CdTeMoO6 [No. 113], atomically thin sheet, layer count 1 | DFT (LDA) | EA: 5.19 eV
Sc4YN5 [C2/m], (100) surface, 18.8 Å film | DFT-PBE | EA: 3.51 eV
Ge2Bi3SbTe8 [No. 6], atomically thin sheet, layer count 1 | HSE06@PBE | EA: 3.97 eV
AgTlSe [Pnma], (010) surface, 4.7 Å film | HSE06@PBE | EA: 2.82 eV